Computed values

- AgIF6 (space group Fm-3m): r2SCAN theoretical E_gap 2.3 eV
- ErTmAg2S4 (erbium thulium silver sulfide) (space group P2/m): r2SCAN+rVV10 effective mass of holes at 7° to the ab-plane normal 0.55 mₑ, valence-band hole effective mass at an angle of 7° to a 0.70 mₑ, effective mass of holes in the b direction 0.72 mₑ
- BaCdAs2O7 (space group P-1): r2SCAN second-order elastic constant C44 23.2 GPa, second-order elastic constant C55 32.0 GPa, second-order elastic constant C66 16.5 GPa, second-order elastic constant C14 -3.8 GPa, second-order elastic constant C15 -1.7 GPa, second-order elastic constant C16 1.7 GPa
- LiTl4Pa3Se8 (lithium thallium protactinium selenide) (space group R-3m): r2SCAN+rVV10 per-atom electron population of the occupied Se(4p) states 4.4, band center ε_4p − EF of occupied Se states -3.47 eV
- Na3Ti2VO6 (sodium titanium vanadium oxide) (space group P-1): r2SCAN+U Vzz at the V nucleus 1.32 ×10²¹ V/m², ηQ(V) 0.18, V quadrupolar coupling magnitude 1.65 MHz, V NQR frequency ν_NQR (highest line) 0.353 MHz
- TiP2O7 (space group P21/c): HSE06 theoretical direct band gap 4.43 eV, theoretical fundamental gap including spin–orbit effects 4.43 eV
- Li4AmSb2 (lithium americium antimonide) (space group R-3m): r2SCAN Vzz at the Sb nucleus 2.65 ×10²¹ V/m², ηQ(Sb) 0.00, Sb quadrupolar coupling magnitude 34.8 MHz, Sb NQR frequency ν_NQR (highest line) 10.4 MHz
- CaIn6Sn2 intermetallic (space group P-3m1): r2SCAN Vzz at the Ca nucleus -1.13 ×10²¹ V/m², ηQ(Ca) 0.00, Ca quadrupolar coupling magnitude 1.12 MHz, Ca NQR frequency ν_NQR (highest line) 0.239 MHz, Vzz at the Sn nucleus -4.49 ×10²¹ V/m², ηQ(Sn) 0.00